Simulation summary

La2Pt4AgSi3 in P-4m2 | r2SCAN | 5d-projected electron count per La site in the occupied bands 2.1 | La 5d-band center vs. EF (occupied states) -2.96 eV | 4f-projected electron count per La site in the occupied bands 0.2 | La 4f-band center vs. EF (occupied states) -2.32 eV | 5d-projected electron count per Pt site in the occupied bands 9.0 | Pt 5d-band center vs. EF (occupied states) -3.88 eV
MnNiCuGa in F-43m | r2SCAN | 3d-projected electron count per Mn site in the occupied bands 5.7 | Mn 3d-band center vs. EF (occupied states) -3.10 eV | 3d-projected electron count per Ni site in the occupied bands 8.9 | Ni 3d-band center vs. EF (occupied states) -1.86 eV | 3d-projected electron count per Cu site in the occupied bands 9.7 | Cu 3d-band center vs. EF (occupied states) -3.23 eV
rhombohedral Nb4Na2O11 in R-3c, no. 167 | r2SCAN | 4d-projected electron count per Nb site in the occupied bands 2.5 | mean energy of the filled niobium 4d states measured from the valence band edge -3.67 eV | 2p-projected electron count per O site in the occupied bands 4.9 | mean energy of the filled oxygen 2p states measured from the valence band edge -2.21 eV
tetragonal Ag2EuBaS2F2 in P4mm, no. 99 | r2SCAN | 4d-projected electron count per Ag site in the occupied bands 9.8 | Ag 4d-band center vs. EF (occupied states) -5.45 eV | 5p-projected electron count per Ba site in the occupied bands 5.9 | Ba 5p-band center vs. EF (occupied states) -14.12 eV | 5d-projected electron count per Eu site in the occupied bands 0.8 | Eu 5d-band center vs. EF (occupied states) -5.69 eV
monoclinic ScLaNa2Te4 in P2/m, no. 10 | r2SCAN+rVV10 | 5d-projected electron count per La site in the occupied bands 1.9 | 4f-projected electron count per La site in the occupied bands 0.2 | mean energy of the filled lanthanum 4f states measured from the valence band edge -1.03 eV | 3d-projected electron count per Sc site in the occupied bands 1.6 | mean energy of the filled scandium 3d states measured from the valence band edge -1.85 eV | 5s-projected electron count per Te site in the occupied bands 1.8
Gd2Hf2O7 in Fd-3m | r2SCAN | 5d-projected electron count per Gd site in the occupied bands 1.1 | mean energy of the filled gadolinium 5d states measured from the valence band edge -2.67 eV | 4f-projected electron count per Gd site in the occupied bands 7.1 | mean energy of the filled gadolinium 4f states measured from the valence band edge -2.68 eV | 5d-projected electron count per Hf site in the occupied bands 1.7 | mean energy of the filled hafnium 5d states measured from the valence band edge -3.14 eV
orthorhombic Al5IrNiSr in Imm2, no. 44 | r2SCAN | 3d-projected electron count per Ni site in the occupied bands 8.9 | Ni 3d-band center vs. EF (occupied states) -2.22 eV | 5d-projected electron count per Ir site in the occupied bands 8.3 | Ir 5d-band center vs. EF (occupied states) -3.26 eV | 3p-projected electron count per Al site in the occupied bands 2.3 | Al 3p-band center vs. EF (occupied states) -3.30 eV
monoclinic TiK2I4Cl2 in C2/m, no. 12 | r2SCAN+rVV10 | 3p-projected electron count per Cl site in the occupied bands 5.5 | mean energy of the filled chlorine 3p states measured from the valence band edge -3.02 eV
monoclinic Al3V4Zr2N3 in C2/c, no. 15 | r2SCAN | 4d-projected electron count per Zr site in the occupied bands 2.9 | Zr 4d-band center vs. EF (occupied states) -2.84 eV | 3d-projected electron count per V site in the occupied bands 3.8 | V 3d-band center vs. EF (occupied states) -2.41 eV | 3p-projected electron count per Al site in the occupied bands 2.5 | Al 3p-band center vs. EF (occupied states) -3.45 eV
orthorhombic ZnMgTe2 in Pnma, no. 62 | r2SCAN+rVV10 | 3d-projected electron count per Zn site in the occupied bands 10 | mean energy of the filled zinc 3d states measured from the valence band edge -6.58 eV | 5s-projected electron count per Te site in the occupied bands 1.9 | mean energy of the filled tellurium 5s states measured from the valence band edge -10.52 eV | 5p-projected electron count per Te site in the occupied bands 5.2 | mean energy of the filled tellurium 5p states measured from the valence band edge -1.82 eV
trigonal MnAgRbBr6 in P312, no. 149 | r2SCAN+U+rVV10 | 4p-projected electron count per Rb site in the occupied bands 6.0 | mean energy of the filled rubidium 4p states measured from the valence band edge -9.58 eV | 4d-projected electron count per Ag site in the occupied bands 9.5 | mean energy of the filled silver 4d states measured from the valence band edge -3.87 eV | 3d-projected electron count per Mn site in the occupied bands 5.2 | mean energy of the filled manganese 3d states measured from the valence band edge -3.28 eV
Sc4RhCu2Zn in R-3m | r2SCAN | 3d-projected electron count per Zn site in the occupied bands 9.9 | Zn 3d-band center vs. EF (occupied states) -7.25 eV
BaSrAg in I4mm | r2SCAN | 5p-projected electron count per Ba site in the occupied bands 6.0 | Ba 5p-band center vs. EF (occupied states) -14.50 eV | 4d-projected electron count per Ag site in the occupied bands 9.9 | Ag 4d-band center vs. EF (occupied states) -4.85 eV
Pd2PtBi4 in R-3m | r2SCAN | 6p-projected electron count per Bi site in the occupied bands 3.1 | Bi 6p-band center vs. EF (occupied states) -3.33 eV
Co3Ni2 in R-3m | r2SCAN | 3d-projected electron count per Co site in the occupied bands 7.7 | Co 3d-band center vs. EF (occupied states) -2.97 eV | 3d-projected electron count per Ni site in the occupied bands 8.8 | Ni 3d-band center vs. EF (occupied states) -2.41 eV
layered perovskite Ti3La2K2O10 | r2SCAN | 3d-projected electron count per Ti site in the occupied bands 2.0 | mean energy of the filled titanium 3d states measured from the valence band edge -2.89 eV | 2p-projected electron count per O site in the occupied bands 4.9 | mean energy of the filled oxygen 2p states measured from the valence band edge -1.97 eV